DFT results

[r2SCAN] SrCuPS4 (Ama2): calculated density = 3.30 g/cm³, energy relative to competing phases = 26 meV atom⁻¹, cohesive energy of the solid = 3.99 eV per atom
[r2SCAN] wurtzite LaN: calculated density = 5.79 g/cm³, cohesive energy of the solid = 5.86 eV per atom; vs measured: LaN (Fm-3m): cohesive energy 289 kcal/mol (six-coordinate structure); LaN (cubic, Fm-3m): density 6.73 g/cm³ (298 K)
[PBE] CsTc2P2 (I4/mmm), spin polarisation off: calculated density = 5.64 g/cm³, cohesive energy of the solid = 4.71 eV per atom, D(EF) = 0.90 per eV per atom
[PBE] BaScSn (I4/mmm): calculated density = 4.81 g/cm³, energy relative to competing phases = 51 meV atom⁻¹, cohesive energy of the solid = 3.62 eV per atom, D(EF) = 0.38 per eV per atom